Computed values

- RuCo₂NiSi₈ (space group R3m), uniaxial [0001] strain of -3%, laterally clamped: GGA-PBEsol DOS near E_F (about ±0.4 eV) 0.322 states/eV per atom
- Ga₂Al₂NSb₃ (space group P4̄m2): GGA-PBEsol min. optical phonon freq. at Γ (imag. as negative) -25.58 cm^-1
- YAlO₃ (space group Cm): GGA-PBE average electron effective mass 0.41 m_e
- In₂TeSe, 2D sheet: GGA-PBEsol harmonic average of the effective mass of holes over crystal directions 0.212 m_e, mean 2D Young's modulus 46.69 N/m
- MnZnPI (space group Cm), +1.5% (010) biaxial strain: PET-OMat-S (machine-learned potential) cell volume per atom 28 Å³ per atom
- Hf₂GeNbO₈ (space group Pmm2), cell parameters taken from Hf₂ZrNbO₈: GGA-PBEsol (remark: doubtful) DOS near E_F (about ±0.4 eV) 0.202 states/eV per atom
- ZrO2 (space group P42/nmc): GGA-PBEsol static ε_r 50 [lab value: static permittivity = 26 (tetragonal, ceramic, 298 K, at 100 kHz)]
- AlYIn₂O₆ (space group P3m1), under 9 GPa pressure: rSCAN (remark: doubtful) harmonic average of the effective mass of holes over crystal directions 7.174 m_e
- Ag₃PS₄ (space group I4̄2m): GGA-PBEsol (remark: doubtful) harmonic average of the effective mass of holes over crystal directions 0.765 m_e
- Co2GeSi (space group P21), -1.2% uniaxial strain along [001]: PET-MAD-S 1.6+D3(BJ) (machine-learned potential) elastic strain energy 1.314 meV atom⁻¹, longitudinal stress in uniaxial tension (+) or compression (−) -3.301 GPa
- Na₂CaH₂Cl₂ (space group P4/mmm): LDA harmonic average of the effective mass of holes over crystal directions 0.967 m_e
- CdZn₂Te₃ (space group Cm), Cm configuration, 39% heteroatomic pairs: HSE06@PBE theoretical E_gap 1.6 eV
- Sr₂ZrRuO₆ (space group P4/mbm), uniaxial [110] strain of +2%, laterally clamped: LDA mean nearest-neighbour (NN) spacing 2.110 Å, shortest center-to-vertex distance in the Zr coordination polyhedron 2.040 Å, maximum first-shell Zr–neighbour separation r_max 2.068 Å
- rhombohedral graphite (C) (space group R3̄m): LDA min. optical phonon freq. at Γ (imag. as negative) 879.8 cm^-1
- Sc₄GaN₅ (space group R3̄m): GGA-PBEsol ΔE_f -1.7 eV per atom
- NbW₅ (space group Cmmm), under 3 GPa pressure: GGA-PBE DOS near E_F (about ±0.2 eV) 0.422 states/eV per atom